Calculated properties

1. amorphous InGaZnO4 of low density (5.24 g/cm³), O atom (bonded to 2 In and 1 Ga; 3.13 Å from the defect) at an O vacancy (charge 0; the missing O was bonded to 1 In, 1 Ga and 1 Zn; nearest metals Ga at 1.4 Å, Zn at 1.8 Å, In at 2.2 Å, Zn at 3.0 Å and In at 3.5 Å): r2SCAN (remark: not checked against measurements; a learned potential made the glass; with the core hole its sign may differ) initial-state O 1s binding energy relative to the average for oxygen in the defect-free film -0.14 eV, ΔE_B(O 1s, initial state) with respect to the same site in the defect-free cell -0.01 eV
2. amorphous oxide with a metal composition of In:Ga:Zn = 3:1:2, O atom (bonded to 2 In and 1 Ga; 3.62 Å from the defect) at interstitial H (charge -1; as H on metal; nearest metals In at 1.7 Å, Ga at 2.9 Å, In at 3.0 Å, In at 3.4 Å and In at 3.4 Å): r2SCAN (remark: not checked against measurements; a learned potential made the glass; usually not the lowest form at this charge; without the cell's charged background, about 0.2 eV higher per unit of positive charge; with the core hole its sign may differ) initial-state O 1s binding energy relative to the average for oxygen in the defect-free film -0.35 eV, ΔE_B(O 1s, initial state) with respect to the same site in the defect-free cell 0.13 eV